Simulation summary

crystal & space group & theory & result \\
\hline
Sn$_2$In$_3$Sr$_3$ & Cmcm & r²SCAN & absorptive part of the interband relative permittivity at 3 eV 15; absorptive part of the interband relative permittivity at 5 eV 4.3 \\
SrY4Ag5 & P4/mmm & r²SCAN & absorptive part of the interband relative permittivity at 0.5 eV 87; absorptive part of the interband relative permittivity at 0.75 eV 44; absorptive part of the interband relative permittivity at 1 eV 20; absorptive part of the interband relative permittivity at 1.25 eV 9.4; absorptive part of the interband relative permittivity at 1.5 eV 6.6; absorptive part of the interband relative permittivity at 2 eV 5.3 \\
Ga$_2$In$_3$Au$_8$ & C2/m & r²SCAN & absorptive part of the interband relative permittivity at 3 eV 7.3; absorptive part of the interband relative permittivity at 5 eV 4.2 \\
ZrHfAsP & P6$_3$mc & r²SCAN & absorptive part of the interband relative permittivity at 3 eV 11; absorptive part of the interband relative permittivity at 5 eV 9.6 \\
TaSe$_2$S & Cmcm & r2SCAN+rVV10 & absorptive part of the interband relative permittivity at 3 eV 9.5; absorptive part of the interband relative permittivity at 5 eV 10 \\
LaMgCuAu & F-43m & r²SCAN & absorptive part of the interband relative permittivity at 0.5 eV 39; absorptive part of the interband relative permittivity at 0.75 eV 33; absorptive part of the interband relative permittivity at 1 eV 28; absorptive part of the interband relative permittivity at 1.25 eV 23; absorptive part of the interband relative permittivity at 1.5 eV 23; absorptive part of the interband relative permittivity at 2 eV 12 \\
Mn2CoAl3 & P4/mmm & r²SCAN & absorptive part of the interband relative permittivity at 3 eV 13; absorptive part of the interband relative permittivity at 5 eV 8.5 \\
CuRh$_3$B$_2$ & C2/m & r²SCAN & absorptive part of the interband relative permittivity at 0.5 eV 65; absorptive part of the interband relative permittivity at 0.75 eV 43; absorptive part of the interband relative permittivity at 1 eV 31; absorptive part of the interband relative permittivity at 1.25 eV 31; absorptive part of the interband relative permittivity at 1.5 eV 27; absorptive part of the interband relative permittivity at 2 eV 21 \\
HgSb2 & I41/amd & r2SCAN+rVV10 & absorptive part of the interband relative permittivity at 3 eV 8.7; absorptive part of the interband relative permittivity at 5 eV 6.0 \\
Al$_6$ZnPd$_2$ & C2/m & r²SCAN & absorptive part of the interband relative permittivity at 0.5 eV 125; absorptive part of the interband relative permittivity at 0.75 eV 108; absorptive part of the interband relative permittivity at 1 eV 88; absorptive part of the interband relative permittivity at 1.25 eV 60; absorptive part of the interband relative permittivity at 1.5 eV 40; absorptive part of the interband relative permittivity at 2 eV 23 \\
Sn$_4$Pd$_8$Sc$_3$Y & R$\bar{3}$m & r²SCAN & absorptive part of the interband relative permittivity at 3 eV 9.8; absorptive part of the interband relative permittivity at 5 eV 12 \\
GaRh$_5$Ti$_2$ & Pbam & r²SCAN & absorptive part of the interband relative permittivity at 3 eV 35; absorptive part of the interband relative permittivity at 5 eV 8.7 \\